DFT results

HSE06 run on YAl3Cl12 in P3112 finished: calculated Eg (direct) = 5.56 eV, calculated band-gap energy (incl. SOC) = 5.55 eV
r2SCAN run on La4Ni3Pt in Pmm2 finished: average Bader volume per La atom = 23.5 Å³, average Bader volume per Ni atom = 21.7 Å³, average Bader volume per Pt atom = 28.3 Å³